First-principles data

Q: What does AM05 give for hexagonal IrSn8 [No. 189]?
A: The DOS within ~0.2 eV of E_F is 0.479 states/eV per atom.

Task: estimate the PBEsol result for triclinic GaAlSTeSe [No. 1].
Answer: configurational energy relative to the ordered P1 structure containing 71% unlike pairs 7.744 meV/atom

Task: estimate the r2SCAN result for tetragonal Cu5Sn4 [No. 139].
Answer: DOS within ~0.2 eV of E_F 0.363 states/eV per atom

Q: What does SCAN+rVV10 give for alamosite (PbSiO3)?
A: The formation energy is -2.41 eV per atom.
As measured, it has a formation enthalpy of -273.5 kcal/mol (alamosite).

Task: estimate the HSE06 result for tetragonal MnNi2InN [No. 123].
Answer: computed E_g 0.00 eV

Task: estimate the r2SCAN result for rhombohedral BaPb3 [No. 166] (uniaxial [0001] strain of +2.25%, laterally clamped).
Answer: avg. NN distance r_NN 3.390 Å, shortest bond length from Ba to its first coordination sphere 3.696 Å and maximum first-shell Ba–neighbour separation r_max 3.811 Å

Q: What does PBEsol give for orthorhombic Co10Au2In3Bi [No. 47]?
A: The magnetic moment is 0.68 μB per atom.

Q: What does PET-OMat-S (machine-learned potential) give for Ta3Nb3Pt2 [Pmm2]?
A: The cell volume per atom is 17.5 Å³ per atom.

Task: estimate the TASK result for orthorhombic Mn3Ir4Ga [No. 47].
Answer: DOS within ~0.2 eV of E_F 0.671 states/eV per atom, spin polarization ratio near the Fermi energy 37.02 % and largest single-site spin moment (m_max) 3.806 μ_B

Task: estimate the PBEsol result for trigonal AuAgF6 [No. 149] (remark: doubtful).
Answer: m_h* (harmonic average over directions) 1.072 m_0

Q: What does r2SCAN give for LiHfRhGe [F-43m]?
A: The m_h* (harmonic average over directions) is 0.547 m_0, the Voigt–Reuss–Hill shear modulus is 69.80 GPa, the E_Hill is 181.7 GPa, the C11 is 204.1 GPa and the C12 is 126.8 GPa.

Q: What does PBEsol give for Mg2CuAlS4 [I-42m]?
A: The static dielectric constant ε_0 is 7.6.

Q: What does HSE06 give for tetragonal Nb3S2 [No. 139] (remark: doubtful: it includes the strain energy of another functional's geometry)?
A: The formation energy is -0.87 eV per atom.

Task: estimate the r2SCAN result for tetragonal MgAu5Ag2 [No. 139].
Answer: formation energy -0.25 eV per atom

Q: What does PBEsol give for rhombohedral Mo3Co3Cu [No. 160] (at 16 GPa)?
A: The cell volume per atom is 12.0 Å³ per atom.

Task: estimate the r2SCAN result for trigonal MnIr3Al2 [No. 164] (collinear uudd ordering).
Answer: largest single-site spin moment (m_max) 3.849 μ_B

Q: What does HSE06 give for monoclinic Cs4TiO4 [No. 12]?
A: The computed E_g is 2.18 eV.

Q: What does PBEsol give for Ca3AsClBr2 [P4/mmm]?
A: The computed minimum direct band gap is 1.511 eV.

Task: estimate the r2SCAN+D3(BJ) result for monoclinic InAlTeSe2 [No. 8] (remark: without LO-TO splitting).
Answer: highest phonon wavenumber at q = 0 (without LO–TO splitting) 392 1/cm

Q: What does r2SCAN give for In2SbAs [P-4m2]?
A: The formation energy is -0.29 eV per atom.

Q: What does MACE-MPA-0 (machine-learned potential) give for rhombohedral Au2InSn [No. 160]?
A: The cell volume per atom is 24.0 Å³ per atom.

Q: What does PBEsol give for CrCo2Ge [P4/mmm] (+1.6% biaxial strain in the (110) plane, other dimensions held)?
A: The magnetic moment is 1.00 μB per atom.

Task: estimate the PBEsol result for LaZn2GeO [Cmcm] (remark: doubtful: it relaxed to a cell whose proportions differ from the given one's by over 8%).
Answer: DOS within ~0.2 eV of E_F 0.401 states/eV per atom

Task: estimate the r2SCAN0 result for monoclinic Mg2HgZnS4 [No. 8] (at the lattice parameters of Cd2HgZnS4).
Answer: computed E_g 3.09 eV